Calculated properties

DFT (r2SCAN) run on rhombohedral N6Sc8Zr in R-3, rhombohedral finished: plasma energy in r2SCAN = 3.22 eV, resistivity at 300 K of a square wire 8 nm wide in r2SCAN = 31.7 μΩ cm, phonon-limited resistivity at 77 K by Ziman's formula in r2SCAN = 1.19 μΩ cm, Drude lifetime of the electrons at 300 K in r2SCAN = 19.5 fs, rise of the phonon-limited resistivity with temperature at 300 K in r2SCAN = 0.473 % per K, ratio of the highest to the lowest resistivity by direction = 5.85
DFT (r2SCAN) run on cubic MoRuV2 in Fm-3m, cubic finished: plasma energy in r2SCAN = 4.01 eV, resistivity at 300 K of a square wire 8 nm wide in r2SCAN = 34.7 μΩ cm, phonon-limited resistivity at 77 K by Ziman's formula in r2SCAN = 1.45 μΩ cm, Drude lifetime of the electrons at 300 K in r2SCAN = 20.0 fs, rise of the phonon-limited resistivity with temperature at 300 K = 0.393 % per K, ratio of the highest to the lowest resistivity by direction in r2SCAN = 1.00
DFT (r2SCAN) run on monoclinic NO2Zr5 in C2/c, monoclinic finished: plasma energy in r2SCAN = 1.92 eV, resistivity at 300 K of a square wire 8 nm wide in r2SCAN = 119.1 μΩ cm, phonon-limited resistivity at 77 K by Ziman's formula in r2SCAN = 14.37 μΩ cm, Drude lifetime of the electrons at 300 K = 9.7 fs, rise of the phonon-limited resistivity with temperature at 300 K in r2SCAN = 0.403 % per K, ratio of the highest to the lowest resistivity by direction in r2SCAN = 2.62
DFT (r2SCAN) run on Sc5O7 in C2/m finished: plasma energy in r2SCAN = 2.48 eV, resistivity at 300 K of a square wire 8 nm wide in r2SCAN = 42.7 μΩ cm, phonon-limited resistivity at 77 K by Ziman's formula in r2SCAN = 2.86 μΩ cm, Drude lifetime of the electrons at 300 K in r2SCAN = 14.2 fs, rise of the phonon-limited resistivity with temperature at 300 K in r2SCAN = 0.480 % per K, ratio of the highest to the lowest resistivity by direction = 6.27
DFT (r2SCAN) run on B2 AgSc in Pm-3m, cubic finished: plasma energy in r2SCAN = 5.37 eV, resistivity at 300 K of a square wire 8 nm wide in r2SCAN = 27.2 μΩ cm, phonon-limited resistivity at 77 K by Ziman's formula in r2SCAN = 4.23 μΩ cm, Drude lifetime of the electrons at 300 K in r2SCAN = 8.3 fs, rise of the phonon-limited resistivity with temperature at 300 K = 0.346 % per K, ratio of the highest to the lowest resistivity by direction in r2SCAN = 1.00
DFT (r2SCAN) run on orthorhombic AlC2Hf4 in Cmcm, orthorhombic finished: plasma energy in r2SCAN = 3.61 eV, resistivity at 300 K of a square wire 8 nm wide in r2SCAN = 27.9 μΩ cm, phonon-limited resistivity at 77 K by Ziman's formula in r2SCAN = 4.55 μΩ cm, Drude lifetime of the electrons at 300 K in r2SCAN = 11.4 fs, rise of the phonon-limited resistivity with temperature at 300 K in r2SCAN = 0.407 % per K, ratio of the highest to the lowest resistivity by direction in r2SCAN = 2.35
DFT (r2SCAN) run on monoclinic Ho2Ir2Si in C2/c, monoclinic finished: plasma energy in r2SCAN = 2.99 eV, resistivity at 300 K of a square wire 8 nm wide in r2SCAN = 92.6 μΩ cm, phonon-limited resistivity at 77 K by Ziman's formula in r2SCAN = 19.91 μΩ cm, Drude lifetime of the electrons at 300 K in r2SCAN = 5.5 fs, rise of the phonon-limited resistivity with temperature at 300 K in r2SCAN = 0.349 % per K, ratio of the highest to the lowest resistivity by direction in r2SCAN = 2.38
the bands' velocities (r²SCAN, with PBEsol's spin-orbit correction) run on orthorhombic CCd2Th3 in Cmmm, orthorhombic finished: plasma energy in r2SCAN = 3.21 eV
DFT (r2SCAN) run on Heusler AlPd2Sc finished: plasma energy in r2SCAN = 5.94 eV, resistivity at 300 K of a square wire 8 nm wide in r2SCAN = 26.3 μΩ cm, phonon-limited resistivity at 77 K by Ziman's formula in r2SCAN = 4.15 μΩ cm, Drude lifetime of the electrons at 300 K in r2SCAN = 7.1 fs, rise of the phonon-limited resistivity with temperature at 300 K = 0.345 % per K, ratio of the highest to the lowest resistivity by direction in r2SCAN = 1.00
DFT (r2SCAN) run on orthorhombic CuNiSc in Cmcm, orthorhombic finished: plasma energy in r2SCAN = 4.33 eV, resistivity at 300 K of a square wire 8 nm wide in r2SCAN = 28.9 μΩ cm, phonon-limited resistivity at 77 K by Ziman's formula in r2SCAN = 3.14 μΩ cm, Drude lifetime of the electrons at 300 K in r2SCAN = 12.8 fs, rise of the phonon-limited resistivity with temperature at 300 K in r2SCAN = 0.363 % per K, ratio of the highest to the lowest resistivity by direction = 1.46
DFT (r2SCAN) run on beta-Ir2NdSi2 finished: plasma energy in r2SCAN = 4.16 eV, resistivity at 300 K of a square wire 8 nm wide in r2SCAN = 41.7 μΩ cm, phonon-limited resistivity at 77 K by Ziman's formula in r2SCAN = 7.03 μΩ cm, Drude lifetime of the electrons at 300 K in r2SCAN = 7.0 fs, rise of the phonon-limited resistivity with temperature at 300 K in r2SCAN = 0.365 % per K, ratio of the highest to the lowest resistivity by direction in r2SCAN = 3.72
the bands' velocities (r²SCAN, with PBEsol's spin-orbit correction) run on monoclinic Sb4Sc5Te in C2/m, monoclinic, spin-orbit: if heavy finished: plasma energy in r2SCAN = 3.18 eV
DFT (r2SCAN) run on monoclinic As3S4Y8 in C2/m, monoclinic finished: plasma energy in r2SCAN = 2.83 eV, resistivity at 300 K of a square wire 8 nm wide in r2SCAN = 72.8 μΩ cm, phonon-limited resistivity at 77 K by Ziman's formula in r2SCAN = 6.63 μΩ cm, Drude lifetime of the electrons at 300 K in r2SCAN = 13.5 fs, rise of the phonon-limited resistivity with temperature at 300 K in r2SCAN = 0.367 % per K, ratio of the highest to the lowest resistivity by direction in r2SCAN = 1.08
DFT (r2SCAN) run on YAg4Al2 in I4/mmm finished: plasma energy in r2SCAN = 4.91 eV, resistivity at 300 K of a square wire 8 nm wide in r2SCAN = 35.8 μΩ cm, phonon-limited resistivity at 77 K by Ziman's formula in r2SCAN = 3.45 μΩ cm, Drude lifetime of the electrons at 300 K in r2SCAN = 10.4 fs, rise of the phonon-limited resistivity with temperature at 300 K = 0.356 % per K, ratio of the highest to the lowest resistivity by direction in r2SCAN = 1.11
DFT (r2SCAN) run on orthorhombic C2Hf4In in Cmcm, orthorhombic finished: plasma energy in r2SCAN = 3.59 eV, resistivity at 300 K of a square wire 8 nm wide in r2SCAN = 31.1 μΩ cm, phonon-limited resistivity at 77 K by Ziman's formula in r2SCAN = 5.45 μΩ cm, Drude lifetime of the electrons at 300 K in r2SCAN = 10.4 fs, rise of the phonon-limited resistivity with temperature at 300 K in r2SCAN = 0.397 % per K, ratio of the highest to the lowest resistivity by direction in r2SCAN = 2.47
DFT (r2SCAN) run on V5C2 in C2/c finished: plasma energy in r2SCAN = 2.12 eV, resistivity at 300 K of a square wire 8 nm wide in r2SCAN = 67.7 μΩ cm, phonon-limited resistivity at 77 K by Ziman's formula in r2SCAN = 6.89 μΩ cm, Drude lifetime of the electrons at 300 K in r2SCAN = 14.6 fs, rise of the phonon-limited resistivity with temperature at 300 K in r2SCAN = 0.411 % per K, ratio of the highest to the lowest resistivity by direction in r2SCAN = 2.68
DFT (r2SCAN) run on orthorhombic HoPtSi in Pnma, orthorhombic finished: plasma energy in r2SCAN = 4.24 eV, resistivity at 300 K of a square wire 8 nm wide in r2SCAN = 33.3 μΩ cm, phonon-limited resistivity at 77 K by Ziman's formula in r2SCAN = 5.78 μΩ cm, Drude lifetime of the electrons at 300 K in r2SCAN = 8.5 fs, rise of the phonon-limited resistivity with temperature at 300 K = 0.358 % per K, ratio of the highest to the lowest resistivity by direction in r2SCAN = 2.21
the bands' velocities (r²SCAN, with PBEsol's spin-orbit correction) run on monoclinic SbSc4Te4 in C2/m, monoclinic finished: plasma energy in r2SCAN = 2.68 eV
DFT (r2SCAN) run on orthorhombic C3Nb2Zr in Immm, orthorhombic finished: plasma energy in r2SCAN = 6.11 eV, resistivity at 300 K of a square wire 8 nm wide in r2SCAN = 31.9 μΩ cm, phonon-limited resistivity at 77 K by Ziman's formula in r2SCAN = 2.79 μΩ cm, Drude lifetime of the electrons at 300 K in r2SCAN = 5.3 fs, rise of the phonon-limited resistivity with temperature at 300 K = 0.424 % per K, ratio of the highest to the lowest resistivity by direction in r2SCAN = 1.21
DFT (r2SCAN) run on hexagonal CGaV2 in P6_3/mmc, hexagonal finished: plasma energy in r2SCAN = 4.00 eV, resistivity at 300 K of a square wire 8 nm wide in r2SCAN = 26.8 μΩ cm, phonon-limited resistivity at 77 K by Ziman's formula in r2SCAN = 1.72 μΩ cm, Drude lifetime of the electrons at 300 K in r2SCAN = 14.0 fs, rise of the phonon-limited resistivity with temperature at 300 K in r2SCAN = 0.437 % per K, ratio of the highest to the lowest resistivity by direction in r2SCAN = 2.46
DFT (r2SCAN) run on La2Rh4In3 in Cmce finished: plasma energy in r2SCAN = 2.19 eV, resistivity at 300 K of a square wire 8 nm wide in r2SCAN = 100.6 μΩ cm, phonon-limited resistivity at 77 K by Ziman's formula in r2SCAN = 16.72 μΩ cm, Drude lifetime of the electrons at 300 K in r2SCAN = 12.5 fs, rise of the phonon-limited resistivity with temperature at 300 K in r2SCAN = 0.345 % per K, ratio of the highest to the lowest resistivity by direction = 1.25
the bands' velocities (r²SCAN, with PBEsol's spin-orbit correction) run on W2AlB2 in Cmmm, spin-orbit: if heavy finished: plasma energy in r2SCAN = 5.00 eV
the bands' velocities (r²SCAN, with PBEsol's spin-orbit correction) run on fluorite-type PtSn2 in Fm-3m, cubic finished: plasma energy in r2SCAN = 5.41 eV
DFT (r2SCAN) run on orthorhombic BaP3Pd5 in Cmcm, orthorhombic finished: plasma energy in r2SCAN = 2.55 eV, resistivity at 300 K of a square wire 8 nm wide in r2SCAN = 67.5 μΩ cm, phonon-limited resistivity at 77 K by Ziman's formula in r2SCAN = 16.07 μΩ cm, Drude lifetime of the electrons at 300 K in r2SCAN = 8.6 fs, rise of the phonon-limited resistivity with temperature at 300 K in r2SCAN = 0.358 % per K, ratio of the highest to the lowest resistivity by direction in r2SCAN = 3.43